## Sc2InAl2N5 [R-3m], neutral N vacancy (next to 3 Al and 3 Sc), 40-atom cell, from the pure elements
PBE results
remark: doubtful: it includes the strain energy of another functional's geometry
formation energy: 4.11 eV

## ZrHfSi2O8 [#119], Va_Si× defect (site 1 of 2), 36-atom cell, chemical potentials of the pure elements
MACE-MPA-0+D3(BJ) (machine-learned potential) results
formation energy: 14.74 eV

## GeCr2SiSe6, Ge_Cr× defect in a sheet, 30-atom cell, chemical potentials of the pure elements
MACE-MPA-0 (machine-learned potential) results
formation energy: 0.88 eV

## beryllium zinc oxide (Be5ZnO6) [#8], Va_O× defect (site 1 of 6), 36-atom cell, chemical potentials of the pure elements
r²SCAN results
formation energy: 8.04 eV

## Sn4Ge2HfSiO16 [#69], Va_Sn× defect (site 1 of 2), 24-atom cell, chemical potentials of the pure elements
PBE results
remark: doubtful
formation energy: 10.59 eV

## In4Se3S [#156], Li_i× defect, 32-atom cell, chemical potentials of the pure elements
PBEsol+D3 results
remark: doubtful: it includes the strain energy of another functional's geometry
formation energy: -0.77 eV

## Y-Au-Pb compound YAuPb [#216], Y_Pb× defect, 24-atom cell, chemical potentials of the pure elements
WC results
remark: doubtful: it includes the strain energy of another functional's geometry
formation energy: 1.27 eV

## β-Zr2N2S, N_S× defect, 30-atom cell, chemical potentials of the pure elements
PBEsol results
formation energy: 3.90 eV

## Ga3InSe3S [#156], Va_Se× defect (site 1 of 3), 32-atom cell, chemical potentials of the pure elements
PBE+D3(BJ) results
formation energy: 1.68 eV

## magnesium zinc oxide (MgZn5O6) [#156], Va_O× defect (site 4 of 6), 36-atom cell, chemical potentials of the pure elements
MACE-MPA-0 (machine-learned potential) results
formation energy: 4.27 eV

## Ge3Si3N8 [P-6], neutral N vacancy (next to 2 Ge and 1 Si), 28-atom cell, from the pure elements
SevenNet-l3i5 (machine-learned potential) results
formation energy: 2.80 eV

## Mg2AsI [#160], Va_Mg× defect (4-fold site), 28-atom cell, chemical potentials of the pure elements
MACE-MPA-0 (machine-learned potential) results
formation energy: 0.73 eV